At the PET-MAD-S 1.6 (machine-learned potential) level, HgMg$_{3}$S$_{4}$ (space group Pm, #6) (at p = 4.5 GPa) shows a volume per atom of 22 A^3/atom.

At the BLYP level, RuCo (space group Pm-3m) (remark: doubtful: it includes the strain energy of another functional's geometry) shows a formation energy from the elements of 0.4 eV/atom.